Task: estimate the HSE06 result for CsLiMgO₂ (cesium lithium magnesium oxide) (space group C2/m, #12).
Answer: ⟨d⟩ from the Cs site to its 18 NNs 3.394 Å